According to GLLB-SC, magnesite (MgCO3) (space group R-3c) (+3% biaxial strain in the (0001) plane, other dimensions held) has a theoretical band gap of 8.52 eV.